Task: estimate the PBEsol + Landauer transport result for the bcc W(110)/S/bcc W(110) junction with 12.3 S atoms per nm² (listed from the bottom up, close-packed rows parallel) (remark: the same calculation in r2SCAN missed its lab check on sharp joins of pure metals; an idealized interface).
Answer: ASR (area-specific resistance) 30.4 fΩ m², R̄ 96.4 % and area-normalised Landauer conductance, G/A 0.03174 ×10¹⁵ S/m²

Task: estimate the PBEsol + Landauer transport result for the Σ41 (540)[001] symmetric tilt grain boundary in fcc Ir (remark: the same calculation in r2SCAN missed its lab check).
Answer: ASR (area-specific resistance) 0.307 fΩ m², R̄ 38.5 % and area-normalised Landauer conductance, G/A 1.255 ×10¹⁵ S/m²

Q: What does r2SCAN + Landauer transport give for the Σ3 [1-10] (771)/(113) asymmetric tilt boundary in fcc rhodium (remark: this method missed its lab check)?
A: The ASR (area-specific resistance) is 0.238 fΩ m², the mean reflection coefficient for electrons arriving from the (771) grain is 35.1 %, the mean reflection coefficient for electrons arriving from the (113) grain is 36.4 % and the area-normalised Landauer conductance, G/A is 1.500 ×10¹⁵ S/m².

Q: What does r2SCAN + Landauer transport give for the fcc Cu(111) / Al3-terminated C15 Al2La(111) junction (listed from the bottom up, matched at 16:3 surface cells, strained by up to 0.8%, each crystal's close-packed rows turned from the last one's by 30°) (remark: this method missed its lab check on sharp joins of pure metals; an idealized interface; a lower structure may exist)?
A: The ASR (area-specific resistance) is 1.91 fΩ m², the average reflection probability R for electrons incident from the lower Cu side is 74.3 %, the mean electron reflection probability, upper Al2La side is 34.7 % and the area-normalised Landauer conductance, G/A is 0.2859 ×10¹⁵ S/m².